DFT results

Compound; Symmetry; Method; Largest normal-mode wavenumber at the simulation cell's Brillouin-zone center [cm-1]; Energy of mixing ΔE_mix (reference states: InSb3STe5 and InSb3SSe5, both in space group Cm) [meV per atom]
InSb3STe2Se3; No. 8; rVV10; 191.0; -1.779